Computed values

compound & symmetry & case & method & remark & result & experiment \\
\hline
dhcp Cu & - & +1% strain applied along the [11$\bar{2}$0] axis & PBE & - & density of states at the Fermi level 0.299 states/eV per atom; mean Fermi velocity 9.908 10⁵ m/s & - \\
ordered Sn$_{0.5}$Ge$_{0.5}$ & P6$_{3}$mc & - & PBEsol & - & density of states at the Fermi level 0.025 states/eV per atom; energy relative to the zinc blende structure 14.47 meV/atom & - \\
simple cubic Ge & - & - & PBE+D3(BJ) & - & density of states at the Fermi level 0.477 states/eV per atom; shear modulus (Hill average) 24.37 GPa; Young's modulus (Hill average) 66.11 GPa; elastic constant C11 177.5 GPa; elastic constant C12 26.44 GPa; elastic constant C44 8.62 GPa & Ge (Fd-3m): shear modulus 54.5 GPa (isotropic aggregate from single-crystal elastic constants), Young's modulus 129 GPa \\
Tl2TaNbS5O & Pmmm & - & PW91 & doubtful & density of states at the Fermi level 0.218 states/eV per atom & - \\